DFT results

transition-state theory on HSE06-D3(BJ)//r²SCAN+rVV10 (no better than guessing on published processes) predicts that the initial uptake of tetrakis(ethylmethylamido)hafnium with no inhibitor on amorphous MoO3 (a proxy for native Mo oxide) versus amorphous SiO2 at OH coverages of 4.1 and 4.1 nm⁻² respectively (P_prec = 10 Pa) (remark: r2SCAN+rVV10 missed its lab check on sticking probabilities; first steps on ideal surfaces, not a film's selectivity; one patch of a glass that a learned potential made; the slab has a lower form; this approach missed its lab check on selectivity; uptake on SiO2 may be too high; uptake on oxidised Mo may be too high) has a log₁₀(r(oxidised Mo)/r(SiO2)), T = 150 °C of 0.0, a log₁₀(r(oxidised Mo)/r(SiO2)), T = 250 °C of 0.0 and a log₁₀(r(oxidised Mo)/r(SiO2)), T = 350 °C of 0.0.